compound	space group	system	theory	remark	result
Ag2CaAs2	I4/mmm, no. 139	-	r2SCAN+SOC	doubtful: it includes the strain energy of another functional's geometry	ΔHf -0.46 eV atom⁻¹
C40 vanadium disilicide	P6222, no. 180	uniaxially strained by +2.4% along [11-20], zero transverse strain	GGA-PBEsol	-	softest optical mode frequency at q = 0 (negative if unstable) 155.2 cm^-1
TiPtPd2	Cmcm	-	LDA	doubtful: it includes the strain energy of another functional's geometry	ΔHf -0.77 eV atom⁻¹
AuPS2	Pm, no. 6	+2% (100) biaxial strain, out-of-plane dimension fixed	DD-r2SCANH	-	calculated Eg^dir 1.854 eV